First-principles data

HSE predicts that a P monovacancy in zincblende gallium phosphide [F4̄3m] (total magnetic moment 0 μB for q = +3 and 1 μB for q = +2) (remark: one charge is never the lowest (negative U); such barriers missed their lab check, and real ones can be far lower) has a classical h⁺ capture barrier (CCD curve crossing, q_initial = +2) of 0.02 eV and a Marcus activation energy for hole capture by the defect in charge state +2 of 0.01 eV. HSE gives the Cl-C pair (Cl_C–C_Si) in 4H-silicon carbide (4H polytype, charge +2, spin 1/2, on the hexagonal site of Si and the quasi-cubic site of C, about Cs symmetry, nucleus: Si with 4 C at 1.88 to 1.94 Å, 3.06 Å from the atom with the most spin, mean of 2 alike) a Voronoi spin population of the atom of 0.019 electrons, a local s-channel spin population (PAW-sphere projection) of 0.003 electrons, a p-orbital spin population in the atom's PAW sphere of 0.004 electrons and an atomic d spin population ρ_d (PAW sphere) of 0.002 electrons. GGA-PBEsol gives interfacial Ru in the Mo(110)/Ta-TaN(0001) coincidence interface (Ta-terminated TaN, WC structure type) (interfacial solute density of one atom per 1.05 nm², 15:14 surface cells in coincidence at 0.4°, TaN side strained by 1.4% and -0.7%) (remark: the same calculation in r2SCAN missed its lab check; an idealized interface, with no sites tried inside the TaN) a change in Griffith work of interfacial separation per solute atom (Rice-Wang, negative if embrittling), solute on the TaN fracture surface of -0.06 eV. ωB97M-V with measured sublimation enthalpies predicts that the reaction 2 WOF4(g) + B2H6(g) → W(s) + WO2F2(g) + 2 BF3(g) + 3 H2(g) (remark: this method missed its lab check) has a ΔH_rxn(298 K) of -4.20 eV. r²SCAN predicts that a Zn atom (bonded to 4 O; 3.61 Å from the defect) at an O vacancy with one H 2.1 Å away (charge -1; as H on metal; the missing O was bonded to 1 Ga and 2 Zn; the metals nearest to the vacant site are Ga at 1.5 Å, Zn at 1.6 Å, Zn at 1.9 Å, Ga at 3.3 Å and Zn at 3.4 Å) in amorphous indium gallium zinc oxide with an atomic ratio of In:Ga:Zn = 1:1:4 (remark: such values missed their lab check; a learned potential made the glass; it may ionize in a larger cell; metals trap two of the electrons, and in HSE06 such forms are almost never as stable as charge +1) has a ⁶⁷Zn quadrupole coupling constant (C_Q) of 24.5 MHz and an electric field gradient asymmetry parameter of 0.43. harmonic transition-state theory on RPBE//rev-vdW-DF2 predicts that the reaction MoHCp2* → MoCp2* + H* on Si-terminated hexagonal MoSi2(10-11) (remark: the surface itself rearranges) has a log10 of the forward rate constant in s⁻¹ at 200 °C of 10.2, a log10 of the forward rate constant in s⁻¹ at 300 °C of 10.7, a log10 of the forward rate constant in s⁻¹ at 400 °C of 11.1 and a log10 of the reverse reaction rate per site in s⁻¹ at unit coverages and 300 °C of 4.5. r2SCAN with HSE06 band edges gives Fe on Ti's site in Pb2ZrTiO6 [R3m] (in the growth that favours it most, with chemical potentials relative to the elements of -2.59 eV for Fe and -8.05 eV for Ti) (remark: not checked against measurements) an E_f(q = +1, E_F = E_VBM) of 0.07 eV, an E_f(q = 0, E_F = E_VBM) of 1.07 eV, an E_f(q = -1, E_F = E_VBM) of 1.93 eV, an E_f(q = -2, E_F = E_VBM) of 4.95 eV, an E_f(q = -3, E_F = E_VBM) of 9.14 eV and a defect formation enthalpy with the Fermi energy at midgap of -0.01 eV. r2SCAN on PBEsol geometries gives substitutional Zn on the Ta site at the 1/2⟨111⟩ 71° mixed dislocation in cubic Ta (tantalum) [Im3̄m] (1/2⟨111⟩(110) slip system, dislocation line along ⟨111⟩, one defect every 8.5 Å along the dislocation) (remark: this method missed its lab check) a defect–dislocation binding energy, positive for attraction of 0.72 eV. PBE0-D3(BJ)/SMD//B3LYP-D4 predicts that the aqueous cleavage of the Si-O bond of Si(C(CH3)3)(CH3)2-OSiH3 (a cluster model of a silylated oxide or low-k film) by water (pure water, 3 explicit water molecules added, direct reaction, no adduct formed) (remark: this method missed its lab check) has a Gibbs energy of activation at 25 °C taken as the largest increase from the reactants or any preceding minimum of 159.4 kJ mol⁻¹ and a lg(k/s⁻¹) per bond from Eyring theory in pure H2O at 25 °C of -15.1. r²SCAN predicts that a K dopant on a Ge site in rutile germania has an unpaired-electron count n_unp at a net charge of -2 of 1 and an unpaired-electron count n_unp at a net charge of -3 of 0.0. harmonic transition-state theory on rev-vdW-DF2 predicts that the reaction Ir(MeCp)(cod)* → Ir(cod)* + (MeCp)* on Ir(211) precovered with 5.5 H per nm² (1.82 nm² cell, cod: 1,5-cyclooctadiene) (remark: this method missed its lab check on clean surfaces' barriers; an adsorbate's ring lies on the surface, and has nearly left its metal; may be too fast, as any rise to the separated fragments isn't counted) has a log10 of the forward rate constant in s⁻¹ at 200 °C of 12.3, a log10 of the forward rate constant in s⁻¹ at 300 °C of 12.3 and a log10 of the forward rate constant in s⁻¹ at 400 °C of 12.3. rev-vdW-DF2 gives N(CH₃)₂-precovered Mo(110) (4.5 N(CH₃)₂ per nm²) with adsorbed BH₂ (periodic surface cell of 1.12 square nanometres) (remark: this method missed its lab check on clean surfaces; the layer rearranges into a higher form than its reference, and a lower one may exist) a formation energy with BH₃(g) and H₂(g) as reference states of -1.87 eV and a change in adsorption energy relative to the clean surface (positive = weaker binding) of 0.59 eV. r2SCAN+rVV10 gives a surface O atom (bonded to 2 Hf, and to Si of the adsorbate; level with the adsorbate-free surface's top heavy atom) beside intact adsorbed SiH4 on clean m-HfO₂(001) (coverage 0.95 × 10¹⁴ cm⁻²) (remark: the surface is metastable, as it has a lower form; at best metastable, as a reacted form is lower; a bond of the surface opens) a shortest O–Hf bond length of 2.12 Å, a maximum O–Hf bond length of 2.21 Å and an interatomic distance of the O-Si bond (substrate to adsorbate) of 1.68 Å. r2SCAN with a full core hole predicts that an O atom (neighbours Zn at 1.89 Å (which has 4 O), In at 2.07 Å (5 O), In at 2.23 Å (5 O)) in a-InGaZnO₄ at a low density of 4.75 g/cm³ (quenched structure 6, no defects, broadening of 1 eV, energy axis shifted so the ZnO peak matches experiment) (remark: not checked against measurements; a learned potential made the glass) has an absolute height of the 1st of 4 peaks in the oxygen K-edge absorption spectrum of 0.85 Mb, an O K-edge absorption cross section at the 2nd of 4 peaks of 0.83 Mb, a σ_peak (O K-edge XAS, peak 3 of 4) of 0.66 Mb and an oxygen K-edge X-ray absorption cross section at peak 4 of 4 of 0.35 Mb. PBEsol on r2SCAN+rVV10 geometries predicts that the short-circuited Cu/PbTiO₃/Cu heterostructure (tetragonal P4mm film, all layers (001)-oriented) (film of 16 cation layers, bottom termination TiO₂, top termination PbO, face-centred cubic Cu electrodes matched to the film lattice, ideal abrupt interfaces, single-domain, P directed away from the bottom interface) (remark: the same calculation in HSE06 missed its lab check; the electrode is strained by up to 8.7%; a band edge is near the Fermi level in r2SCAN+rVV10, so carriers may spill into the film) has an electron Schottky barrier height with polarization pointing away from the interface of 0.82 eV, an n-type SBH (polarization into the interface) of 0.14 eV, a hole injection barrier at the electrode from which the polarization points away of 0.85 eV and a p-type SBH (polarization into the interface) of 1.53 eV. rev-vdW-DF2 gives the band of the symmetric Hf-N stretch of NH2 bonded to Hf (one mode per cell) at the reacting site before the step N-H* + N-Hf(NH2)3* → (N)2Hf(NH2)2* + NH3 (earlier: HfCl4 binds at N-H and loses Cl as HCl, then NH3 replaces the grafted group's Cl with NH2, releasing HCl (three times)) on AlN(101̄0) slab with a single H adsorbed on every top-layer N and a single NH₂ on every top-layer Al (slab model with a cell area of 0.9 nm²) a mean length of the bonds involved in the stretch of 2.070 Å.